First-principles data

When the Ti(Al)–Si(Al) pair in AlN (charge +1, spin 1/2, about C1 symmetry, nucleus: Al with 4 N at 1.86 to 1.95 Å, 3.15 Å from the atom with the most spin) is calculated with HSE06 (remark: the isotropic part lacks core polarization), the smallest-magnitude principal component of A(²⁷Al) is 7.27 MHz, the intermediate-magnitude principal value of the ²⁷Al hyperfine tensor is 7.92 MHz and the largest-magnitude principal value of the ²⁷Al hyperfine tensor is 10.4 MHz.